AlN, Ge–vacancy complex (GeAl–VN), q = -1, S = 1/2, approximate Cs symmetry by DD-PBE0 on HSE06 geometries (remark: this charge is never the stable one) → net spin on all the Al atoms 0.60 electrons, net spin on all the Ge atoms 0.09 electrons, net spin on all the N atoms 0.30 electrons
α-quartz GeO₂, Ge-site Al (AlGe), defect charge 0, electron spin 1/2, point symmetry ~C1 by DD-PBE0 on HSE06 geometries (remark: HSE06, which gave the structure, may spread the hole too far) → net spin on all the Al atoms -0.01 electrons, net spin on all the Ge atoms -0.01 electrons, net spin on all the O atoms 1.02 electrons
β-Ga₂O₃ [C2/m], Al–Fe complex (AlGa–FeGa), q = 0, S = 5/2, 6-fold and 6-fold coordinated Ga sites with mean O–Ga distances of 2.00 and 2.00 Å, approximate C1 symmetry by PBEsol on HSE06 geometries → net spin on all the Al atoms 0.00 electrons, net spin on all the Fe atoms 4.06 electrons, net spin on all the Ga atoms 0.06 electrons, net spin on all the O atoms 0.88 electrons
monoclinic HfO₂ [P2₁/c], Al–Sc complex (AlHf–ScHf), defect charge -1, electron spin 1/2, point symmetry ~C1 by DD-PBE0 on HSE06 geometries (remark: this charge is never the stable one) → net spin on all the Al atoms -0.01 electrons, net spin on all the Hf atoms -0.02 electrons, net spin on all the O atoms 1.02 electrons, net spin on all the Sc atoms 0.01 electrons
sapphire (Al₂O₃), Ge–Ge complex (GeAl–GeAl), defect charge +1, electron spin 1/2, point symmetry ~C3 by r2SCAN on HSE06 geometries (remark: this charge is never the stable one) → net spin on all the Al atoms 0.02 electrons, net spin on all the Ge atoms 0.41 electrons, net spin on all the O atoms 0.58 electrons
HfZrO₄ [Pc], Al–W complex (AlZr–WHf), polar orthorhombic structure, Hf and Zr in alternate (001) atomic planes, charge -3, spin quantum number 1, close to C1 point symmetry by HSE06 → net spin on all the Al atoms 0.01 electrons, net spin on all the Hf atoms 0.04 electrons, net spin on all the O atoms 0.41 electrons, net spin on all the W atoms 1.60 electrons, net spin on all the Zr atoms -0.06 electrons
GaN, Al–Ca complex (AlGa–CaGa), q = +1, S = 1, approximate C1 symmetry by DD-PBE0 on HSE06 geometries → net spin on all the Al atoms 0.00 electrons, net spin on all the Ca atoms 0.08 electrons, net spin on all the Ga atoms -0.04 electrons, net spin on all the N atoms 1.96 electrons
4H-SiC [P6₃mc], Al–Mg complex (AlSi–MgSi), 4H polytype, Si(h) and Si(k) sites, q = 0, S = 3/2, symmetry ~Cs by r2SCAN on HSE06 geometries → net spin on all the Al atoms 0.01 electrons, net spin on all the C atoms 2.78 electrons, net spin on all the Mg atoms 0.15 electrons, net spin on all the Si atoms 0.06 electrons
cubic diamond (C), Al–Be complex (AlC–BeC), q = +1, S = 1, approx. C3v by DD-PBE0 on HSE06 geometries → net spin on all the Al atoms 0.09 electrons, net spin on all the Be atoms 0.02 electrons, net spin on all the C atoms 1.89 electrons